At the MACE-MPA-0 (machine-learned potential) level, Zr$_{4}$Hf$_{8}$Lu$_{3}$Y (No. 187) shows a ΔH$_{f}$ of 0.1 eV/atom.